DFT results

r²SCAN predicts that an O atom (neighbours Ga at 1.82 Å (which has 5 O), Zn at 1.94 Å (4 O), In at 2.09 Å (5 O); 2.69 Å from the defect) at an O vacancy holding one H (charge -1; as H on metal; the missing O was bonded to 2 In and 2 Zn; nearest metals Zn at 1.6 Å, Zn at 2.2 Å, In at 2.3 Å, In at 2.6 Å and Zn at 3.1 Å) in InGaZnO4 with an amorphous structure (remark: not checked against measurements; a learned potential made the glass; it may ionize in a larger cell; metals trap two of the electrons, and in HSE06 such forms are almost never as stable as charge +1; includes a lasting rearrangement of the glass; without the cell's charged background, about 0.2 eV higher per unit of positive charge; with the core hole its sign may differ) has an initial-state O 1s core-level binding energy shift relative to the O average in the defect-free film of -0.52 eV and an initial-state ΔBE(O 1s) vs. the same atom without the defect of -0.85 eV.